Calculations on Li2MgSnTe4 in #82 with TASK yield a hole effective mass (harmonic mean over directions) of 0.569 m_e.
With hybrid DFT (HSE06), we obtain for Lu2C in R-3m (on the lattice of Y2C) a bulk elastic modulus of 52 GPa.
Calculations on InGa2B2Bi5 in #160 (+1.2% biaxial strain in the (0001) plane) with DFT (r2SCAN) yield an ε_⊥ (normal to the (0001) plane) of -0.708 %.
Calculations on LiPtNiGa in #216 with PET-OMat-S (machine-learned potential) yield a C11 of 126.0 GPa, a C12 of 142.0 GPa and a C44 of 81.94 GPa.
With mBEEF, we obtain for Sr2AuIn in Amm2 a formation energy from the elements of -0.64 eV per atom.
Calculations on Rh4Zn3Sb in #139 with r2SCAN+SOC yield a volume per atom of 14.1 Å^3/atom.
Calculations on V2MoSn in Ama2 (+1.5% biaxial strain in the (010) plane, other dimensions held) with BEEF-vdW (remark: doubtful: the average over energy may be far from the value at the Fermi level itself, and can even change the other way) yield a DOS within ~0.2 eV of E_F of 0.675 states/eV per atom.
Calculations on COS in R3m (-1% biaxial strain in the (10-10) plane) with rev-vdW-DF2 (remark: doubtful) yield an electron band mass of 1.80 m_e.
Calculations on L12 Cu3Al with EAM (force field) yield an isotropic shear modulus μ (Hill approximation) of 15.51 GPa, an isotropic Young's modulus in the Voigt–Reuss–Hill (VRH) scheme of 43.88 GPa, a C11 of 91.65 GPa, a C12 of 82.78 GPa, a C44 of 33.34 GPa and a Poisson's ratio ν_H in the Hill approximation of 0.415. In the lab, Cu3Al (bcc, Im-3m) shows a Young's modulus of 81.4 GPa (polycrystal, 873 K).
Calculations on Sc4AgNi2Li in R-3m with HISS yield a calculated band gap E_g of 0.00 eV.
Calculations on Na6H4ClF in #12 with hybrid DFT (HSE06) yield a calculated band gap E_g of 4.88 eV.
With DFT (LDA), we obtain for C52H32N6 in #2 (at 0.5 GPa) a calculated band gap E_g of 1.35 eV.
Calculations on Cu2CrSe4 in I-42m with PBEsol+DMFT yield a long-time d-shell moment in the paramagnet (maximum over sites) of 0.118 Bohr magnetons and a maximum instantaneous local moment of a d shell of 1.916 Bohr magnetons.
Calculations on TiZr3S4Se4 in #156 with r2SCAN+D3(BJ) yield a C44 of 5.56 GPa and a Poisson's ratio ν_H in the Hill approximation of 0.292.
Calculations on Sc6Ga2N in #225 with r2SCAN+SOC yield a DOS within ~0.2 eV of E_F of 0.913 states/eV per atom.
Calculations on Ca3CoO6 in #225 with DFT-PBEsol yield a net spin moment of 0.30 μ_B/atom.
With MACE-MPA-0 (machine-learned potential), we obtain for CoNi2Cu3Sn6 in #156 (remark: without LO-TO splitting) a highest-frequency Γ mode without LO–TO splitting of 217 1/cm.
Calculations on Zr2IClBr4 in #8 (Cm order with 67% unlike pairs) with rMS-RPBEl yield a calculated band gap E_g of 0.44 eV.
With MS2, we obtain for LaPt2Ni in #123 a volume per atom of 17.1 Å^3/atom.
With optPBE-vdW, we obtain for Ag2SnSiTe4 in #5 (remark: doubtful: it includes the strain energy of another functional's geometry) an E − E(Fmm2 ordering) of 43.66 meV atom⁻¹.
With DFT (r2SCAN), we obtain for CaAuBi in #129 a DOS within ~0.2 eV of E_F of 0.211 states/eV per atom.
With DFT (r2SCAN), we obtain for Ag3Pd2Sn in C2 (at 2.5 GPa) a calculated band gap E_g of 0.00 eV.
Calculations on Sr2SnP2 in #71 with BLYP yield a DOS within ~0.2 eV of E_F of 0.317 states/eV per atom.
Calculations on TiScBr6 in R-3 with r2SCAN+SOC (remark: doubtful: the run may have ended in a false, metastable or unconverged electronic or spin state) yield a DOS within ~0.2 eV of E_F of 0.596 states/eV per atom.